r2SCAN+rVV10 run on atomic H adsorbed on hydroxylated α-Al2O3(0001), with 5.1 terminal OH and 5.1 bridging OH per nm², adsorbate surface density 0.73 × 10¹⁸ m⁻² finished: shortest nonbonded distance from H of the adsorbed species to Al of the substrate surface = 2.27 angstrom